Calculated properties

At the DFT-LDA level, Ir₂NiCo₉ [P6̄2m, no. 189] (remark: doubtful: it includes the strain energy of another functional's geometry) shows an alloy formation enthalpy from the P6̄m2 parent compounds Co₃Ni and Co₃Ir of -33.91 meV atom⁻¹.